DFT results

| Formula | Symmetry | Method | ΔEf [eV per atom] |
|---|---|---|---|
| orthorhombic MnRh₅Zn₆ | Immm, No. 71 | DFT (r2SCAN) | -0.5 |
| tetragonal CrNi₁₅Sb₄ | P4/mmm, No. 123 | DFT (r2SCAN) | -0.1 |
| OsNb15N20 | Cm | DFT (r2SCAN) | -1.1 |
| KCu2AsS3 | P-1 | DFT (r2SCAN) | -0.6 |
| thortveitite-type scandium pyrosilicate | - | r2SCAN0 | -3.5 |
| triclinic Mn₁₇Fe₁₃O₄₀ | P1̄, No. 2 | r2SCAN+U | -1.9 |
| rhombohedral Y₂Co₃Si | R3̄m, No. 166 | DFT (PBEsol) | -0.5 |
| orthorhombic La₃SbSe₂ | Immm, No. 71 | r2SCAN+rVV10 | -2.0 |
| CrB-type scandium monosilicide | - | revTPSS | -0.9 |
| LiLaAuGe2 | I-4m2 | DFT (r2SCAN) | -0.8 |
| hexagonal ScIr₆Si₄ | P6̄m2, No. 187 | DFT (r2SCAN) | -0.9 |
| tetragonal bismuth copper oxytelluride (BiCuOTe) | P4/nmm, No. 129 | DFT (r2SCAN) | -0.6 |